Calculated properties

Calculations on acetic acid adsorbed on bare Pt(111) (coverage 0.94 per nm², intact) with vdW-DF2 yield a shortest bond length between an O atom of the adsorbate and an Pt atom of the surface of 2.36 Å.